Simulation summary

| crystal | symmetry | system | theory | remark | result |
|---|---|---|---|---|---|
| BaCO3 | Pnma | - | HSE06@PBE | - | theoretical Eg 6.4 eV |
| In2Ga2SSe3 | P3m1 | neutral sulfur-on-selenium antisite (S_Se) (site 1 of 3), in-plane strain: -0.5% biaxial, plane: (0001), cell size: 32 atoms, μi = μi(pure element) | PBE+D3(BJ) | doubtful | defect formation enthalpy ΔHf -0.4 eV |
| white tin (elemental tin) | - | (100) facet, t_film = 14.8 Å | PBE | - | average nearest-neighbor distance 3.060 angstrom; film thickness t from the outermost nuclear positions 12.04 angstrom; shortest interatomic contact 3.059 angstrom |
| HfTaNb2C4 | P4mm | neutral Hf-on-Ta antisite, 32-atom cell | rVV10 | - | density of states within about 0.4 eV of the Fermi energy 0.299 states/eV per atom |
| Ge3Si2C | P3m1 | neutral carbon vacancy (V_C), 24-atom supercell | optB88-vdW | - | density of states within about 0.4 eV of the Fermi energy 0.195 states/eV per atom |
| magnesium telluride (MgTe) | - | slab model of the (001) surface, ca. 12 Å thick, outermost tellurium exchanged for sulfur | HSE06@PBE | - | conduction band minimum below the vacuum level 3.3 eV |
| BaSn3(0001) slab | P6_3/mmc | t_film = 5.4 Å | PBE+D3(BJ) | doubtful | density of states within about 0.2 eV of the Fermi energy 0.498 states/eV per atom |
| Sb2SSeTe | - | neutral Se vacancy in a sheet, 35-atom cell | PBEsol | doubtful | conduction band minimum below the vacuum level 5.0 eV |
| In2Ga2AlP5 | Cm | - | r2SCAN | - | shortest interatomic contact 2.355 angstrom |
| ordered Si0.5Ge0.5(010) slab | Imm2 | film thickness: 7.9 Å, termination: H | PBEsol | - | IP 4.5 eV |
| o-hafnium(IV) oxide | Pca2_1 | neutral hafnium vacancy (V_Hf), 24-atom supercell | PBE | - | average outward relaxation of the first-neighbor shell around the defect 0.254 angstrom; maximum displacement of a host atom from its unrelaxed position 0.805 angstrom |
| La2Br5Cl | Pm | - | PBEsol | - | E_form -2.3 eV atom⁻¹ |
| Ba2RuSnO6 | Fm-3m | - | SevenNet-0 (machine-learned potential) | - | arithmetic mean of the Voigt and Reuss shear moduli 63.46 GPa; Hill Young's modulus EH 165.0 GPa; highest Γ-point phonon frequency of the simulation cell 689.1 cm-1; νH 0.300; polycrystalline longitudinal sound velocity 5.678 km/s; transverse acoustic velocity vT in polycrystalline form 3.034 km/s |
| TiTaSi2 | R-3m | (11-20) surface, 7.2 Å film | PBE | - | average nearest-neighbor distance 2.514 angstrom; film thickness t from the outermost nuclear positions 5.942 angstrom; shortest interatomic contact 2.452 angstrom |
| willemite-II Si3N4 | I-43d | neutral Si-on-N antisite, 28-atom cell, N-rich | PBEsol | doubtful: it includes the strain energy of another functional's geometry | defect formation enthalpy ΔHf 10.2 eV |
| KVH3 | Pm-3m | substitutional molybdenum on the vanadium site (Mo_V), substituted fraction x = 1/8 | r2SCAN | - | lattice parameter a 3.888 angstrom; doped-site bond distance d_avg, averaged over the 6 nearest neighbours 1.927 angstrom; change in average atomic volume 0.184 % |